We ran DFT-HSE06 on C on O's site with added H near the interface of amorphous Al2O3 on β-Ga2O3(-201) (3.4 Å into the β-Ga2O3 from interface 1) (remark: one site in one model; this method missed its lab check) and found that its (+1/-1) defect level above EV of β-Ga2O3 is 2.76 eV. When Al on Ga's site near the interface of amorphous SiO2 on β-Ga2O3(-201) (2.5 Å into the β-Ga2O3 from interface 1) is calculated with DFT-r2SCAN (remark: one site in one model; includes a wider rearrangement of the stack; involves a charge at which the stack's own anions bond to each other; the same calculation in HSE06 missed its lab check), the (+2/0) defect level above EV of β-Ga2O3 is 0.19 eV.